{"formula": "triclinic Mg4Zn2CoNiF16", "sg": "P-1", "xc": "r²SCAN", "average distance d_avg from Ni to the 6 nearest atoms [Å]": 2.010}